1. Nb3Ru [P4/mmm]: r2SCAN modulus of elasticity in shear 80 GPa, modulus of elasticity 212 GPa
2. LiF [P63/mmc]: r2SCAN ρ 2.31 g/cm^3, cohesive energy 4.37 eV atom⁻¹ [measured: LiF (Fm-3m): cohesive energy = 854.33 kJ/mol (standard enthalpy of atomisation at 298 K); LiF (cubic, Fm-3m): density = 2.64 g/cm³ (298 K)]
3. AgCuHgGeSe4 [I-4]: HSE06+D3 magnetization M 0.00 μB per atom
4. gamma-MnSe: r²SCAN+rVV10 average electron effective mass 2.10 m_0
5. Al32BiAs31 [P-43m]: r²SCANh theoretical bandgap 2.08 eV
6. Rb2GaTaSe3S2 [C2]: r²SCAN+rVV10 theoretical minimum vertical gap between the valence and conduction bands 0.76 eV
7. HgZn2Te3 [Cc], H interstitial (H_{i}): r²SCAN+rVV10, against HSE06's band edges depth of the donor charge transition level from the CBM 0.47 eV, EA − EV 0.96 eV, depth of the defect's deepest level from the nearer band edge 0.47 eV, E_f(H_i⁺, EF = E_VBM) 1.13 eV
8. MgCoGa2 [P21/c]: r2SCAN ρ 6.22 g/cm^3, energy above the convex hull of competing phases -14 meV/atom, cohesive energy 3.25 eV atom⁻¹, total DOS at the Fermi energy 0.14 per eV per atom
9. AgNi2CoO6 [C2/m]: r²SCAN+U+rVV10 magnetization M 0.00 μB per atom
10. ferrotapiolite (FeTa2O6): r2SCAN theoretical minimum vertical gap between the valence and conduction bands 0.93 eV
11. Y17Fe6SbO36 [P1], (010) surface, slab: large: the study of adsorption in HSE06+D4 (starting from r²SCAN's structures) energy of adsorption of hydrogen from D4-corrected HSE06 -0.84 eV
12. Co4Si [P-1]: r2SCAN maximum atomic magnetic moment μ_max 1.76 μ_B, magnetisation μ0M 1.35 T, magnitude of the spin polarisation P at the Fermi energy 56 %, min(E_non-FM) − EFM 46 meV per magnetic atom
13. Y18MnMo5O36 [P1]: r²SCAN+U volume per atom 14.2 A^3/atom
14. PbGaF7 [P21]: HSE06 theoretical bandgap 3.29 eV
15. scheelite LuVO4, (001) surface: r2SCAN surface formation energy 0.86 J m⁻²
16. DyOCl [P4/nmm], (001) surface: r²SCAN+rVV10 (remark: 4f levels left out) E_vac − E_VBM 7.77 eV